Computed values

| compound | system | method | remark | log10 of the prefactor of molecular desorption in s⁻¹ (250 °C) |
|---|---|---|---|---|
| pristine W(110) | HfCl4 adsorbed on a full inhibitor layer of methanesulfonic acid (bound by MeSO3H → CH3SO3* + ½ H2; 6.1 per nm²), less one molecule per cell,, 1.48 nm² periodic slab model | transition-state theory on r2SCAN+rVV10 | not checked against measurements; with estimated vibrations | 18.3 |